Computed values

When tetragonal GeSe2 in I-42d (+1.6% biaxial strain in the (001) plane) is calculated with TASK, the conduction-band effective mass is 0.85 mₑ. When trigonal LaHBrI in P-3m1 is calculated with MS-B86bl, the conduction-band effective mass is 1.62 mₑ. When cubic LiTiIrSn in F-43m is calculated with hybrid DFT (HSE06) (remark: doubtful), the conduction-band effective mass is 1.45 mₑ. We ran r²SCAN+rVV10 on triclinic C8H24N6NiO4 in P-1 (remark: doubtful) and found that its conduction-band effective mass is 5.38 mₑ. When wurtzite BeO in P63mc (-3.6% uniaxial strain along [1-100]) is calculated with hybrid DFT (HSE06), the conduction-band effective mass is 0.59 mₑ. When In4Al3P6Sb in R3m is calculated with DFT (PBEsol), the conduction-band effective mass is 0.10 mₑ. When orthorhombic SO2 in Aea2 (at 1 GPa) is calculated with HSE06+D3, the conduction-band effective mass is 2.28 mₑ. When orthorhombic Pb2Zn2S3Te in Amm2 (on the lattice of Pb2Cd2S3Te) is calculated with SG4, the conduction-band effective mass is 0.62 mₑ. We ran hybrid DFT (HSE06) on tetragonal K2BaTa2O7 in I4/mmm (on the lattice of K2SrTa2O7) and found that its conduction-band effective mass is 0.44 mₑ. We ran rMGGAC on tetragonal B2AsP in P-4m2 and found that its conduction-band effective mass is 0.33 mₑ. When rhombohedral ordered GaP0.75As0.25 in R3m is calculated with DFT (r2SCAN) (remark: doubtful), the conduction-band effective mass is 0.31 mₑ. We ran TASK on trigonal BaTiV2O8 in P-3m1 and found that its conduction-band effective mass is 1.12 mₑ.